Calculated properties

orthorhombic MgNiSn2 intermetallic [Cmcm]
functional: r2SCAN meta-GGA
elastic constant (C11): 122 GPa
elastic constant (C12): 55.2 GPa
elastic constant (C13): 55.1 GPa
elastic constant (C22): 125 GPa
elastic constant (C23): 58.6 GPa
elastic constant (C33): 113 GPa

Dion–Jacobson layered perovskite CsBiNb2O7
functional: r2SCAN meta-GGA
elastic constant (C11): 81.0 GPa
elastic constant (C12): 39.7 GPa
elastic constant (C13): 38.0 GPa
elastic constant (C22): 144 GPa
elastic constant (C23): 33.4 GPa
elastic constant (C33): 133 GPa

hexagonal terbium ruthenium boride (TbRu3B2) [P6/mmm]
functional: r2SCAN meta-GGA
elastic constant (C11): 379 GPa
elastic constant (C12): 190 GPa
elastic constant (C13): 147 GPa
elastic constant (C33): 413 GPa
elastic constant (C44): 120 GPa

La5CoSn [P4/mmm]
functional: r2SCAN meta-GGA
elastic constant (C11): 61.2 GPa
elastic constant (C12): 38.5 GPa
elastic constant (C13): 24.4 GPa
elastic constant (C33): 67.7 GPa
elastic constant (C44): -0.2 GPa
elastic constant (C66): 36.4 GPa

orthorhombic Ca2Rh2Sn intermetallic [Immm]
functional: r2SCAN meta-GGA
elastic constant (C11): 154 GPa
elastic constant (C12): 82.9 GPa
elastic constant (C13): 60.6 GPa
elastic constant (C22): 156 GPa
elastic constant (C23): 39.1 GPa
elastic constant (C33): 91.9 GPa

Hf5BN4 [I4/m]
functional: r2SCAN meta-GGA
elastic constant (C11): 512 GPa
elastic constant (C12): 129 GPa
elastic constant (C13): 114 GPa
elastic constant (C33): 559 GPa
elastic constant (C44): 165 GPa
elastic constant (C66): 173 GPa

monoclinic hafnium niobium iron silicide (HfNbFeSi2) [C2/m]
functional: r2SCAN meta-GGA
elastic constant (C11): 327 GPa
elastic constant (C12): 143 GPa
elastic constant (C13): 68.2 GPa
elastic constant (C22): 252 GPa
elastic constant (C23): 110 GPa
elastic constant (C33): 333 GPa

orthorhombic NbW6Mo5 intermetallic [Immm]
functional: r2SCAN meta-GGA
elastic constant (C11): 464 GPa
elastic constant (C12): 178 GPa
elastic constant (C13): 222 GPa
elastic constant (C22): 513 GPa
elastic constant (C23): 175 GPa
elastic constant (C33): 466 GPa

orthorhombic Sn3SbAs2 [Fmm2]
functional: r2SCAN+rVV10
elastic constant (C44): 19.2 GPa
elastic constant (C55): 13.5 GPa
elastic constant (C66): 40.7 GPa

rhombohedral LaZrZn17 intermetallic [R3m]
functional: r2SCAN meta-GGA
elastic constant (C11): 185 GPa
elastic constant (C12): 61.0 GPa
elastic constant (C13): 49.8 GPa
elastic constant (C33): 197 GPa
elastic constant (C44): 63.7 GPa
elastic constant (C14): -0.7 GPa

tetragonal copper magnesium tin telluride (Cu2MgSnTe4) [I-4]
functional: r2SCAN+rVV10
elastic constant (C16): 1.3 GPa

cubic niobium cobalt silicide (Nb3Co6Si2) [Im-3m]
functional: r2SCAN meta-GGA
elastic constant (C11): 333 GPa
elastic constant (C12): 140 GPa
elastic constant (C44): 162 GPa

Hf6N5 [C2/m]
functional: r2SCAN meta-GGA
elastic constant (C46): 11.0 GPa

monoclinic Ag2GeS3 [P21/c]
functional: r2SCAN meta-GGA
elastic constant (C11): 53.8 GPa
elastic constant (C12): 33.7 GPa
elastic constant (C13): 29.6 GPa
elastic constant (C22): 63.5 GPa
elastic constant (C23): 31.3 GPa
elastic constant (C33): 51.5 GPa

MgHfIr2 [P4/mmm]
functional: r2SCAN meta-GGA
elastic constant (C11): 263 GPa
elastic constant (C12): 197 GPa
elastic constant (C13): 113 GPa
elastic constant (C33): 304 GPa
elastic constant (C44): 99.6 GPa
elastic constant (C66): 118 GPa

YHfF7 [P21]
functional: r2SCAN meta-GGA
elastic constant (C11): 98.6 GPa
elastic constant (C12): 57.8 GPa
elastic constant (C13): 25.5 GPa
elastic constant (C22): 71.2 GPa
elastic constant (C23): 17.9 GPa
elastic constant (C33): 138 GPa

CuSiO3·H2O dioptase
functional: r2SCAN meta-GGA
elastic constant (C11): 159 GPa
elastic constant (C12): 74.5 GPa
elastic constant (C13): 63.2 GPa
elastic constant (C33): 175 GPa
elastic constant (C44): 43.7 GPa
elastic constant (C14): 11.4 GPa

orthorhombic Ca3Ir2Zn9 intermetallic [Immm]
functional: r2SCAN meta-GGA
elastic constant (C44): 21.2 GPa
elastic constant (C55): 47.4 GPa
elastic constant (C66): 46.9 GPa

La2Ir4PdAs3 [P-4m2]
functional: r2SCAN meta-GGA
elastic constant (C11): 228 GPa
elastic constant (C12): 123 GPa
elastic constant (C13): 142 GPa
elastic constant (C33): 254 GPa
elastic constant (C44): 62.9 GPa
elastic constant (C66): 63.0 GPa

spinel Y2MgTe4
functional: r2SCAN+rVV10
elastic constant (C11): 57.5 GPa
elastic constant (C12): 38.4 GPa
elastic constant (C44): 19.2 GPa

monoclinic bismuth copper oxide (BiCuO2) [P21/m]
functional: r2SCAN+rVV10
elastic constant (C44): 29.1 GPa
elastic constant (C55): 25.0 GPa
elastic constant (C66): 21.9 GPa
elastic constant (C15): 15.3 GPa
elastic constant (C25): -6.1 GPa
elastic constant (C35): -16.3 GPa

monoclinic strontium calcium indium arsenide (Sr2CaIn2As4) [C2/m]
functional: r2SCAN+rVV10
elastic constant (C44): 15.1 GPa
elastic constant (C55): 20.2 GPa
elastic constant (C66): 26.8 GPa
elastic constant (C15): -3.4 GPa
elastic constant (C25): -5.1 GPa
elastic constant (C35): 2.7 GPa

monoclinic C14H14O2S [Pc]
functional: r2SCAN+rVV10
elastic constant (C44): 7.6 GPa
elastic constant (C55): 7.0 GPa
elastic constant (C66): 4.8 GPa
elastic constant (C15): 0.4 GPa
elastic constant (C25): 0.6 GPa
elastic constant (C35): -2.5 GPa

monoclinic Cu2AlSe2S [Cc]
functional: r2SCAN meta-GGA
elastic constant (C46): -7.7 GPa